Au2KP2 (space group I4/mmm, #139) / r2SCAN+SOC / calculated band gap: 0.00 eV